According to DFT-LDA, a Te-on-Se substitution (Te_Se) in glaserite-type K1.5Na0.5SeO4 (space group P-3m1, no. 164) (1 in every 6 substituted) (remark: doubtful: it includes the strain energy of another functional's geometry) has a substitution energy of 0.37 eV.